Q: What does HSE06+D3 give for monoclinic Bi2 Ga2 S1 Se1 [#10] (superlattice, 2/2 stacking)?
A: The mean distance from S to its 3 nearest neighbours is 2.400 Å and the mean distance from Se to its 3 nearest neighbours is 2.504 Å.

Task: estimate the HSE06+D3 result for In2H2SeS [P-1] (2 + 2 superlattice).
Answer: mean distance from S to its 3 nearest neighbours 2.537 Å

Task: estimate the hybrid DFT (HSE06) result for monoclinic Rb1 S1 Sc1 Se1 [#6] (superlattice, 3/3 stacking).
Answer: mean distance from S to its 3 nearest neighbours 2.625 Å and mean distance from Se to its 3 nearest neighbours 2.739 Å